First-principles data

According to ωB97M-V/SMD//B3LYP-D4, the aqueous cleavage of the In-O bond of In(OH)2(H2O)-OSn(OH)3 (a cluster model of an oxide of In, Ga, Zn or Sn, such as IGZO or ITO) by H2O2 (keeping its O-O bond) (microsolvated by 3 extra waters, 1 mol/L etchant, metal binds the entering ligand first) (remark: this method missed its lab check; includes the metal's uptake of water; the metal may hold too few waters; forms with a further bridge, which can be much lower, were left out) has an electronic energy of the reactant complex relative to the isolated reactants of -147.3 kJ mol⁻¹, an electronic energy ΔE of the first TS (formation of the indium-oxygen bond) with the isolated reactants as zero of -137.7 kJ mol⁻¹, a ΔE_elec(separated reactants → IM1, bond unbroken, new metal-bound group other than H2O) of -147.2 kJ mol⁻¹, a TS2 electronic energy (2 × H transfer, vs. free reactants) of -120.7 kJ mol⁻¹, an E_el(INT2) − E_el(separated reactants) with the bond intact and a new non-H2O ligand on the metal of -153.5 kJ mol⁻¹ and a ΔE(TS3, In–O cleavage) relative to isolated reactants of -117.3 kJ mol⁻¹.
According to ωB97M-V/SMD//B3LYP-D4, aq. HO2⁻ oxidation of GeH(GeH3)2-SiH3 (Ge-Si bond, cluster model for SiGe) (3 more waters included explicitly, 1 mol dm⁻³ etchant, oxidation proceeds stepwise) (remark: this method missed its lab check) has an electronic energy of the reactant complex relative to the isolated reactants of -28.7 kJ mol⁻¹, an electronic energy ΔE of the first TS (formation of the silicon-oxygen bond) with the isolated reactants as zero of -31.5 kJ mol⁻¹, an electronic energy of the first intermediate relative to the separated reactants (with the bond whole) of -45.2 kJ/mol, an electronic energy of the second intermediate relative to the separated reactants (with the bond broken and nothing in its place) of -55.3 kJ/mol, an electronic energy of the third transition state relative to the separated reactants (Ge-O forms and O-O breaks) of -9.2 kJ/mol and an electronic energy ΔE of the product complex referenced to the free reactants of -472.6 kJ mol⁻¹.
According to ωB97M-V/SMD//B3LYP-D4, the aqueous cleavage of the B-N bond of B(NH2)(OH)-NHB(NH2)2 (a cluster model of boron nitride) by HF with H3O⁺ (3 further explicit waters, etchant at 1 mol/L, its parts already together, associative path) (remark: this method missed its lab check) has an electronic energy of the reactant complex relative to the isolated reactants of -97.1 kJ mol⁻¹, an electronic energy ΔE of the first TS (formation of the boron-fluorine bond) with the isolated reactants as zero of -97.0 kJ mol⁻¹, an electronic energy of the first intermediate (adduct) relative to the separated reactants of -157.4 kJ mol⁻¹, a TS2 electronic energy (3 × H transfer, vs. free reactants) of -99.6 kJ mol⁻¹, an electronic energy of the addition intermediate Int2 relative to the separated-reactant asymptote of -167.7 kJ mol⁻¹ and an electronic energy ΔE of the product complex referenced to the free reactants of -188.9 kJ mol⁻¹.
According to ωB97M-V/SMD//B3LYP-D4, the aqueous cleavage of the Si-N bond of Si(NH2)3-N(CH3)SiH3 (a cluster model of SiCN) by HF2⁻ (3 further explicit waters, etchant at 1 mol/L, associative path) (remark: this method missed its lab check) has an electronic energy of the reactant complex relative to the isolated reactants of -52.0 kJ mol⁻¹, an electronic energy ΔE of the first TS (formation of the silicon-fluorine bond) with the isolated reactants as zero of -41.9 kJ mol⁻¹, an electronic energy of the first intermediate (adduct) relative to the separated reactants of -105.6 kJ mol⁻¹, an E_el(TS2, H transfer) − E_el(separated reactants) of -38.1 kJ mol⁻¹, an electronic energy of the addition intermediate Int2 relative to the separated-reactant asymptote of -42.3 kJ mol⁻¹ and a ΔE(TS3, H transfer) relative to isolated reactants of -38.8 kJ mol⁻¹.
At the ωB97M-V/SMD//B3LYP-D4 level, aqueous-phase HF2⁻-induced Zn–O cleavage of Zn(OH)(H2O)2–OSn(OH)3 (a cluster representing an oxide of In, Ga, Zn or Sn, such as IGZO or ITO) (microsolvated by 3 extra waters, 1 mol/L etchant, metal binds the entering ligand first) (remark: this method missed its lab check; includes the metal's uptake of water; the metal may hold too few waters; forms with a further bridge, which can be much lower, were left out) shows an electronic energy of the reactant complex relative to the isolated reactants of -177.3 kJ mol⁻¹, an electronic energy ΔE of the first TS (formation of the zinc-fluorine bond) with the isolated reactants as zero of -172.6 kJ mol⁻¹, a ΔE_elec(separated reactants → IM1, bond unbroken, new metal-bound group other than H2O) of -189.7 kJ mol⁻¹, an electronic energy of TS2 (Zn–F bond formation) relative to separated reactants of -180.2 kJ mol⁻¹, an E_el(INT2) − E_el(separated reactants) with the bond intact and a new non-H2O ligand on the metal of -197.6 kJ mol⁻¹ and a ΔE(TS3, Zn–O cleavage) relative to isolated reactants of -166.0 kJ mol⁻¹.
According to ωB97M-V/SMD//B3LYP-D4, the aqueous cleavage of the Si-Si bond of Si(OH)3-SiH3 (a cluster model of silicon) by H3PO4 (3 further explicit waters, etchant at 1 mol/L, associative path) (remark: this method missed its lab check) has an electronic energy of the reactant complex relative to the isolated reactants of -51.6 kJ mol⁻¹, an electronic energy change on forming the intermediate adduct from the isolated reactants of -14.0 kJ mol⁻¹, an electronic energy of the second transition state relative to the separated reactants (Si-Si breaks and 3 H transfers) of 35.7 kJ/mol and an electronic energy ΔE of the product complex referenced to the free reactants of -157.8 kJ mol⁻¹.
According to ωB97M-V/SMD//B3LYP-D4, OH⁻-induced splitting of SiH2(OH)-Ge(GeH3)3 (SiGe model cluster) at its Si–Ge bond under aqueous conditions (3 extra explicit H2O, [etchant] = 1 M, associative pathway) (remark: this method missed its lab check) has an electronic energy of the reactant complex relative to the isolated reactants of -83.4 kJ mol⁻¹, an electronic energy ΔE of the first TS (formation of the silicon-oxygen bond) with the isolated reactants as zero of -33.5 kJ mol⁻¹, an electronic energy of the first intermediate (adduct) relative to the separated reactants of -76.3 kJ mol⁻¹, an electronic energy of the second transition state (Si–Ge bond breaking) with respect to the isolated reactants of -62.7 kJ mol⁻¹, an electronic energy of IM2 (bond cleaved, new group attached to the centre) with respect to the isolated reactants of -131.1 kJ mol⁻¹ and a ΔE(TS3, H transfer) relative to isolated reactants of -85.7 kJ mol⁻¹.
According to ωB97M-V/SMD//B3LYP-D4, HF2⁻-induced splitting of Si(NH2)3-N(CH3)2 (SiCN model cluster) at its Si–N bond under aqueous conditions (3 extra explicit H2O, [etchant] = 1 M, associative pathway) (remark: this method missed its lab check) has an electronic energy of the reactant complex relative to the isolated reactants of -73.0 kJ mol⁻¹, an electronic energy ΔE of the first TS (formation of the silicon-fluorine bond) with the isolated reactants as zero of -59.9 kJ mol⁻¹, an electronic energy change on forming the intermediate adduct from the isolated reactants of -115.8 kJ mol⁻¹, an electronic energy of the second transition state (Si–N bond breaking) with respect to the isolated reactants of -84.4 kJ mol⁻¹ and an electronic energy ΔE of the product complex referenced to the free reactants of -110.8 kJ mol⁻¹.
At the ωB97M-V/SMD//B3LYP-D4 level, the aqueous cleavage of the Ge-S bond of Ge(OH)3-SGeH3 (a cluster model of sulfur-passivated germanium) by OH⁻ (3 extra explicit H2O, [etchant] = 1 M, associative pathway) (remark: this method missed its lab check) shows an electronic energy of the reactant complex relative to the isolated reactants of -86.0 kJ mol⁻¹, an electronic energy ΔE of the first TS (formation of the germanium-oxygen bond) with the isolated reactants as zero of -45.7 kJ mol⁻¹, an electronic energy change on forming the intermediate adduct from the isolated reactants of -92.7 kJ mol⁻¹, an electronic energy of the second transition state (Ge–S bond breaking) with respect to the isolated reactants of -78.7 kJ mol⁻¹ and an electronic energy ΔE of the product complex referenced to the free reactants of -95.1 kJ mol⁻¹.
According to ωB97M-V/SMD//B3LYP-D4, the aqueous HF + H3O⁺ etch step on an oxidized Hf nitride surface (cluster Hf(OH)3-NH2, Hf-N bond broken) (3 more waters included explicitly, 1 mol dm⁻³ etchant with its components already associated, metal first takes up the new ligand) (remark: this method missed its lab check; includes the metal's uptake of water; the metal may hold too few waters) has an electronic energy of the reactant complex relative to the isolated reactants of -241.5 kJ mol⁻¹, an electronic energy ΔE of the first TS (formation of the hafnium-fluorine bond) with the isolated reactants as zero of -212.1 kJ mol⁻¹, a reaction intermediate electronic energy (bond not yet cleaved, incoming non-water group coordinated to the metal, zero at infinitely separated reactants) of -283.8 kJ mol⁻¹, an electronic energy of the second transition state (Hf–N bond breaking) with respect to the isolated reactants of -220.8 kJ mol⁻¹ and an electronic energy ΔE of the product complex referenced to the free reactants of -287.9 kJ mol⁻¹.
According to ωB97M-V/SMD//B3LYP-D4, the aqueous Si(OH)3-OSiH3 + HF reaction (Si–O cleavage, SiO2 cluster model) (2 extra explicit H2O, [etchant] = 1 M, associative pathway) (remark: this method missed its lab check) has an electronic energy of the reactant complex relative to the isolated reactants of -34.7 kJ mol⁻¹, an E_elec rel. to isolated reactants (TS1, Si-F formation, 2 × H transfer) of -3.6 kJ mol⁻¹, an electronic energy of the first intermediate (adduct) relative to the separated reactants of -22.3 kJ mol⁻¹, an E_el(TS2, H transfer) − E_el(separated reactants) of -23.2 kJ mol⁻¹, an electronic energy of the addition intermediate Int2 relative to the separated-reactant asymptote of -30.8 kJ mol⁻¹ and a ΔE(TS3, Si–O cleavage) relative to isolated reactants of -27.6 kJ mol⁻¹.
According to ωB97M-V/SMD//B3LYP-D4, the aqueous cleavage of the Si-O bond of Si(OH)2-O in the ring Si(OH)2O(SiH2O)3 (a cluster model of SiO2) by water (pure water, 3 explicit water molecules added, via the associative pathway) (remark: this method missed its lab check) has an electronic energy of the reactant complex relative to the isolated reactants of -43.1 kJ mol⁻¹, an electronic energy ΔE of the first TS (formation of the silicon-oxygen bond) with the isolated reactants as zero of -5.5 kJ mol⁻¹, an electronic energy of the first intermediate (adduct) relative to the separated reactants of -7.4 kJ mol⁻¹, a TS2 electronic energy (2 × H transfer, vs. free reactants) of 23.9 kJ mol⁻¹, an electronic energy of the addition intermediate Int2 relative to the separated-reactant asymptote of 17.8 kJ mol⁻¹ and an electronic energy of TS3 (Si–O bond cleavage and H transfer) relative to separated reactants of 25.9 kJ mol⁻¹.
At the ωB97M-V/SMD//B3LYP-D4 level, the Si–H bond-breaking reaction of Si(GeH3)3–H, a cluster model for SiGe, with HF2⁻(aq) (3 extra explicit H2O, [etchant] = 1 M, associative pathway) (remark: this method missed its lab check) shows an electronic energy of the reactant complex relative to the isolated reactants of -24.7 kJ mol⁻¹, an E_elec rel. to isolated reactants (TS1, Si-F formation, 2 × H transfer) of 12.9 kJ mol⁻¹, an electronic energy change on forming the intermediate adduct from the isolated reactants of 0.4 kJ mol⁻¹, a relative electronic energy of TS2 (Si–H scission with H transfer, separated reactants = 0) of 35.2 kJ mol⁻¹ and an electronic energy ΔE of the product complex referenced to the free reactants of -73.7 kJ mol⁻¹.
According to ωB97M-V/SMD//B3LYP-D4, the aqueous cleavage of the Si-N bond of Si(OSi(OH)3)(OH)2-NHSiH3 (a cluster model of nitride with silica on it) by HF with H3O⁺ (extra explicit H2O: 3, etchant: 1 mol/L, preassociated, mechanism: associative) (remark: this method missed its lab check) has an electronic energy of the reactant complex relative to the isolated reactants of -69.3 kJ mol⁻¹, an electronic energy ΔE of the first TS (formation of the silicon-fluorine bond) with the isolated reactants as zero of -67.9 kJ mol⁻¹, an electronic energy change on forming the intermediate adduct from the isolated reactants of -114.3 kJ mol⁻¹, an electronic energy of the second transition state (Si–N bond breaking) with respect to the isolated reactants of -94.6 kJ mol⁻¹ and an electronic energy ΔE of the product complex referenced to the free reactants of -160.0 kJ mol⁻¹.
At the ωB97M-V/SMD//B3LYP-D4 level, the aqueous cleavage of the Si-O bond of Si(CH3)3-OSi(OH)3 (a cluster model of a silylated oxide or low-k film) by HCl (3 further explicit waters, etchant at 1 mol/L, its parts already together, direct path with no adduct) (remark: this method missed its lab check) shows an electronic energy of the reactant complex relative to the isolated reactants of -49.4 kJ mol⁻¹, an electronic energy of the transition state relative to the separated reactants (Si-Cl forms, Si-O breaks and H transfer) of 34.4 kJ/mol and an electronic energy ΔE of the product complex referenced to the free reactants of -11.4 kJ mol⁻¹.
At the ωB97M-V/SMD//B3LYP-D4 level, Si–Si bond rupture in aqueous medium with HF as the etching species (silicon represented by the cluster Si(OH)F2–SiH3) (3 extra explicit H2O, [etchant] = 1 M, associative pathway) (remark: this method missed its lab check) shows an electronic energy of the reactant complex relative to the isolated reactants of -29.9 kJ mol⁻¹, an E_elec rel. to isolated reactants (TS1, Si-F formation, 2 × H transfer) of -20.8 kJ mol⁻¹, an electronic energy of the first intermediate (adduct) relative to the separated reactants of -49.5 kJ mol⁻¹, an electronic energy of TS2 (Si–Si bond cleavage) relative to separated reactants of 42.6 kJ mol⁻¹, an electronic energy of IM2 (bond cleaved, new group attached to the centre) with respect to the isolated reactants of 31.4 kJ mol⁻¹ and a ΔE_elec of the third TS (3 H transfers) relative to the isolated reactants of 33.8 kJ mol⁻¹.